Relaxed structures from a DFT study of these cases:
- a 2-atom Rh cluster on bare IrO2(110)
- a single Rh adatom on bare IrO2(110)
- a 3-atom Rh cluster on bare IrO2(110)
- a 4-atom Rh cluster on bare IrO2(110)
- a 5-atom Rh cluster on bare IrO2(110)
- a 6-atom Rh cluster on bare IrO2(110)

They can include metastable forms and reference structures, such as a clean host or a free molecule. Learned potentials proposed many of the starting structures, and made any amorphous part.

A slab (Ir36O72Rh6, net moment 1.9 μB), relaxed in RPBE with the first 36 atoms held:
114
Lattice="11.395 0 0 -4.3741 10.5221 0 0 0 27.2" pbc="T T F"
O 0 0 2
O 8.767 1.754 2
O 6.139 3.507 2
O 3.51 5.261 2
O 0.882 7.015 2
O -1.746 8.768 2
O 2.398 0.748 3.21
Ir 4.383 0.877 3.21
Ir 10.081 0.877 3.21
O 6.369 1.006 3.21
O -0.23 2.501 3.21
Ir 1.755 2.63 3.21
Ir 7.453 2.63 3.21
O 3.741 2.76 3.21
O 8.536 4.255 3.21
Ir -0.873 4.384 3.21
Ir 4.824 4.384 3.21
O 1.112 4.514 3.21
O 5.908 6.008 3.21
Ir 2.196 6.138 3.21
Ir 7.894 6.138 3.21
O -1.516 6.267 3.21
O 3.28 7.762 3.21
Ir -0.432 7.892 3.21
Ir 5.266 7.892 3.21
O 7.251 8.021 3.21
O 0.652 9.516 3.21
Ir -3.06 9.645 3.21
Ir 2.638 9.645 3.21
O 4.623 9.775 3.21
O 0 0 4.419
O 8.767 1.754 4.419
O 6.139 3.507 4.419
O 3.51 5.261 4.419
O 0.882 7.015 4.419
O -1.746 8.768 4.419
O 4.26 0.693 5.182
O 1.611 2.441 5.185
O -1.007 4.213 5.182
O 7.76 5.947 5.186
O 5.161 7.708 5.187
O 2.524 9.438 5.177
O 6.751 1.57 6.351
Ir 3.028 1.712 6.426
Ir 8.736 1.701 6.43
O 4.11 3.328 6.361
Ir 0.397 3.462 6.431
Ir 6.103 3.458 6.433
O 1.484 5.077 6.359
Ir 3.47 5.213 6.438
Ir 9.164 5.215 6.44
O -1.14 6.829 6.357
Ir 0.851 6.96 6.433
Ir 6.547 6.96 6.447
O 7.628 8.582 6.35
Ir -1.78 8.713 6.415
Ir 3.927 8.719 6.434
O 5.003 10.338 6.351
Ir 1.312 10.467 6.416
Ir 6.987 10.468 6.435
O 1.951 0.077 6.479
O -0.678 1.833 6.501
O 8.089 3.587 6.513
O 5.459 5.341 6.523
O 2.838 7.096 6.506
O 0.213 8.845 6.477
O 4.423 0.901 7.642
O 1.716 2.649 7.693
O -0.839 4.463 7.7
O 7.926 6.192 7.72
O 5.32 7.96 7.716
O 2.7 9.682 7.677
O 8.711 1.639 8.447
O 6.106 3.434 8.438
O -1.876 8.576 8.401
O 3.421 5.175 8.456
O 0.815 6.864 8.452
O 6.902 10.375 8.45
O 2.345 0.642 9.36
O 0.566 9.409 9.382
O 3.683 2.661 9.512
Ir 4.322 0.776 9.623
O -0.307 2.408 9.749
Ir 1.705 2.515 9.724
Ir 7.406 2.502 9.724
Ir -0.952 4.279 9.669
Ir 4.756 4.281 9.686
Ir 7.817 6.036 9.708
Ir -0.508 7.788 9.669
Ir 5.201 7.793 9.704
Ir -3.117 9.546 9.675
Ir 9.996 0.785 9.757
O 6.318 0.875 9.765
O 8.458 4.152 9.771
O 5.836 5.909 9.832
Ir 2.127 6.034 9.768
O 3.235 7.637 9.792
Ir 2.535 9.507 9.764
O 1.007 4.416 9.923
O -1.59 6.156 9.912
O 7.185 7.922 9.924
O 4.532 9.661 9.942
O -1.692 8.821 10.94
O 0.08 0.046 10.997
O 8.709 1.678 10.955
O 5.992 3.283 10.981
O 3.366 4.974 11.027
O 0.855 7.141 11.036
Rh 1.472 1.137 12.012
Rh 1.431 8.841 11.959
Rh -0.688 10.315 11.959
Rh 4.84 1.993 12.062
Rh 2.75 3.272 12.097
Rh 3.146 1.461 13.868

A slab (Ir36O72Rh6), relaxed in PBEsol with the first 36 atoms held:
114
Lattice="11.395 0 0 -4.3741 10.5221 0 0 0 27.2" pbc="T T F"
O 0 0 2
O 8.767 1.754 2
O 6.139 3.507 2
O 3.51 5.261 2
O 0.882 7.015 2
O -1.746 8.768 2
O 2.398 0.748 3.21
Ir 4.383 0.877 3.21
Ir 10.081 0.877 3.21
O 6.369 1.006 3.21
O -0.23 2.501 3.21
Ir 1.755 2.63 3.21
Ir 7.453 2.63 3.21
O 3.741 2.76 3.21
O 8.536 4.255 3.21
Ir -0.873 4.384 3.21
Ir 4.824 4.384 3.21
O 1.112 4.514 3.21
O 5.908 6.008 3.21
Ir 2.196 6.138 3.21
Ir 7.894 6.138 3.21
O -1.516 6.267 3.21
O 3.28 7.762 3.21
Ir -0.432 7.892 3.21
Ir 5.266 7.892 3.21
O 7.251 8.021 3.21
O 0.652 9.516 3.21
Ir -3.06 9.645 3.21
Ir 2.638 9.645 3.21
O 4.623 9.775 3.21
O 0 0 4.419
O 8.767 1.754 4.419
O 6.139 3.507 4.419
O 3.51 5.261 4.419
O 0.882 7.015 4.419
O -1.746 8.768 4.419
O 4.266 0.694 5.135
O 1.605 2.435 5.136
O -1.014 4.21 5.137
O 7.751 5.935 5.142
O 5.159 7.706 5.144
O 2.526 9.433 5.134
O 6.75 1.569 6.287
Ir 3.023 1.704 6.333
O 4.108 3.324 6.29
Ir 0.388 3.457 6.34
O 1.482 5.075 6.293
O -1.141 6.827 6.295
O 7.627 8.58 6.285
O 5.002 10.336 6.288
Ir 1.309 10.458 6.329
O 1.944 0.066 6.394
Ir 8.732 1.696 6.365
O -0.686 1.825 6.424
Ir 6.099 3.452 6.369
O 8.083 3.579 6.439
Ir 3.465 5.206 6.373
Ir 9.159 5.21 6.355
O 5.452 5.332 6.449
Ir 0.848 6.955 6.368
Ir 6.543 6.953 6.363
O 2.834 7.085 6.433
Ir -1.785 8.707 6.352
Ir 3.926 8.71 6.351
O 0.206 8.835 6.402
Ir 6.983 10.462 6.369
O 4.412 0.883 7.504
O 1.7 2.628 7.552
O -0.838 4.466 7.567
O 7.928 6.195 7.59
O 5.322 7.958 7.588
O 2.694 9.672 7.555
O 8.703 1.631 8.328
O 6.101 3.429 8.323
O 3.414 5.163 8.34
O 0.811 6.855 8.335
O -1.884 8.569 8.291
O 6.897 10.368 8.335
O 2.34 0.625 9.153
O 0.552 9.393 9.182
O 3.669 2.641 9.275
Ir 4.309 0.758 9.431
Ir 1.693 2.496 9.517
Ir -0.968 4.258 9.495
Ir 4.742 4.258 9.522
Ir 7.801 6.017 9.534
Ir -0.522 7.763 9.503
Ir 5.187 7.772 9.53
Ir -3.127 9.532 9.515
Ir 9.983 0.77 9.589
O 6.305 0.855 9.573
O -0.321 2.395 9.574
Ir 7.392 2.485 9.555
O 8.447 4.139 9.607
Ir 2.114 6.011 9.606
O 3.227 7.617 9.634
Ir 2.523 9.49 9.569
O 0.993 4.39 9.721
O 5.827 5.894 9.672
O -1.607 6.132 9.716
O 7.169 7.901 9.735
O 4.515 9.641 9.742
O 8.693 1.659 10.747
O -1.695 8.812 10.732
O 0.069 0.048 10.785
O 5.95 3.221 10.764
O 3.322 4.9 10.814
O 0.852 7.122 10.815
Rh 1.498 1.079 11.715
Rh 1.355 8.836 11.674
Rh -0.689 10.268 11.701
Rh 4.804 1.925 11.756
Rh 2.748 3.195 11.802
Rh 3.128 1.419 13.535
